First-principles data

the Ba2Bi2O5(1 0 0) surface (P2_1/c, no. 14) was studied in band alignment (HSE06, as a correction to r2SCAN+rVV10), where its HSE06 driving force for photocatalytic H₂ evolution at pH 7 equals 1.60 eV, its HSE06 driving force for water oxidation at pH 7 equals 0.06 eV and its HSE06 limiting driving force for water splitting at pH 7 on the most stable surface equals 0.06 eV.

Within band alignment (HSE06, as a correction to r2SCAN+rVV10), the ordered ZnSn0.5Ge0.5P2(1 1 0) surface (I-4, no. 82) (remark: about 0.4 eV more on a face of like energy) is found to have a HSE06 driving force for photocatalytic H₂ evolution at pH 7 of 0.28 eV.

Within band alignment (HSE06, as a correction to r2SCAN+rVV10), the ZnAlSbTe(11-20) surface (R3m, no. 160) (against: water) is found to have a HSE06 driving force for photocatalytic H₂ evolution at pH 7 of 0.74 eV, a HSE06 driving force for water oxidation at pH 7 of 0.09 eV and a limiting driving force for water splitting at pH 7 (HSE06) of 0.09 eV.

Within band alignment (HSE06, as a correction to r2SCAN+rVV10), the (1 0 0) surface of BiBO3 (bismuth orthoborate) (P2_1/c, no. 14) is found to have a HSE06 driving force for photocatalytic H₂ evolution at pH 7 of 2.42 eV, a HSE06 driving force for water oxidation at pH 7 of 0.82 eV and a HSE06 limiting driving force for water splitting at pH 7 on the most stable surface of 0.82 eV.

Within band alignment (HSE06, as a correction to r2SCAN+rVV10), the (111) surface of double perovskite Cs2NaScCl6 (Fm-3m) (remark: about 1.4 eV less on a face of like energy) is found to have a HSE06 driving force for photocatalytic H₂ evolution at pH 7 of 2.86 eV.

The (100) surface of SnNb2O6 (C2/c) (against: water) was studied in band alignment (HSE06, as a correction to r2SCAN+rVV10), where its HSE06 driving force for photocatalytic H₂ evolution at pH 7 equals 1.01 eV, its HSE06 driving force for water oxidation at pH 7 equals 0.22 eV and its limiting driving force for water splitting at pH 7 (HSE06) equals 0.22 eV.

the Ga2SnTe(1 1 0) surface (I-42d, no. 122) was studied in band alignment (HSE06, as a correction to r2SCAN+rVV10), where its HSE06 driving force for photocatalytic H₂ evolution at pH 7 equals 0.23 eV, its HSE06 driving force for water oxidation at pH 7 equals -0.57 eV and its HSE06 limiting driving force for water splitting at pH 7 on the most stable surface equals -0.57 eV.

the Cu2MgGeTe3S(0 1 0) surface (Cm, no. 8) (against: water) was studied in band alignment (HSE06, as a correction to r2SCAN+rVV10), where its HSE06 driving force for photocatalytic H₂ evolution at pH 7 equals -0.38 eV, its HSE06 driving force for water oxidation at pH 7 equals 0.35 eV and its limiting driving force for water splitting at pH 7 (HSE06) equals -0.38 eV.

the Hg3BeTe4(1 0 0) surface (P-43m, no. 215) was studied in band alignment (HSE06, as a correction to r2SCAN+rVV10), where its HSE06 driving force for photocatalytic H₂ evolution at pH 7 equals 0.05 eV, its HSE06 driving force for water oxidation at pH 7 equals -0.18 eV and its HSE06 limiting driving force for water splitting at pH 7 on the most stable surface equals -0.18 eV.

Within band alignment (HSE06, as a correction to r2SCAN+rVV10), the (0 1 0) surface of Li2MgSiO4 (lithium magnesium orthosilicate) (Pc, no. 7) (atoms: as cut, against: water) is found to have a HSE06 driving force for photocatalytic H₂ evolution at pH 7 of 4.68 eV, a HSE06 driving force for water oxidation at pH 7 of 1.05 eV and a limiting driving force for water splitting at pH 7 (HSE06) of 1.05 eV.

The (001) surface of CuGa3As2Te2 (P-4m2) was studied in band alignment (HSE06, as a correction to r2SCAN+rVV10), where its HSE06 driving force for photocatalytic H₂ evolution at pH 7 equals 0.33 eV, its HSE06 driving force for water oxidation at pH 7 equals -0.48 eV and its HSE06 limiting driving force for water splitting at pH 7 on the most stable surface equals -0.48 eV.

Within band alignment (HSE06, as a correction to r2SCAN+rVV10), the SiAs4Se8(1 0 0) surface (F-43m, no. 216) is found to have a HSE06 driving force for photocatalytic H₂ evolution at pH 7 of -0.21 eV, a HSE06 driving force for water oxidation at pH 7 of 0.01 eV and a HSE06 limiting driving force for water splitting at pH 7 on the most stable surface of -0.21 eV.